Computed values

According to rev-vdW-DF2, gamma-VH2 (Fm-3m) (remark: not checked against measurements) has a heat of formation at 298 K from solid vanadium and H<sub>2</sub> gas at 1 bar, with harmonic phonons of -0.177 eV atom⁻¹.
According to optB88-vdW//rev-vdW-DF2, copper(II) oxide (CuO) (P4<sub>2</sub>/mmc, #131) (remark: not checked against measurements; open d shells are described poorly without a U) has a heat of formation at 298 K from solid copper and O<sub>2</sub> gas at 1 bar, with harmonic phonons of -0.748 eV atom⁻¹.
At the RPBE//rev-vdW-DF2 level, Pd<sub>9</sub>Si<sub>2</sub> (Pnma, #62) (remark: counts from a falsely ferromagnetic state of an element) shows a ΔH<sub>f</sub>(298 K), harmonic approximation of -0.443 eV atom⁻¹.
According to RPBE//rev-vdW-DF2, CrB-type tantalum monoboride (remark: not checked against measurements) has a ΔH<sub>f</sub>(298 K), harmonic approximation of -0.823 eV atom⁻¹.
At the rev-vdW-DF2 level, Ir<sub>3</sub>Si<sub>4</sub> (Pnma, #62) shows a ΔH<sub>f</sub>(298 K), harmonic approximation of -0.615 eV atom⁻¹.
At the r²SCAN+rVV10//rev-vdW-DF2 level, CrB-type VB (Cmcm) (remark: not checked against measurements) shows a ΔH<sub>f</sub>(298 K), harmonic approximation of -0.933 eV atom⁻¹.
According to RPBE//rev-vdW-DF2, Hf3P2 (Pnma) (remark: not checked against measurements) has an enthalpy of formation at 298 K from solid Hf and black phosphorus (harmonic approximation) of -1.130 eV atom⁻¹.
At the r²SCAN+rVV10//rev-vdW-DF2 level, zirconium(IV) chloride (ZrCl<sub>4</sub>) (P2/c, #13) (remark: not checked against measurements; has imaginary modes) shows a heat of formation at 298 K from solid zirconium and Cl<sub>2</sub> gas at 1 bar, with harmonic phonons of -2.147 eV atom⁻¹.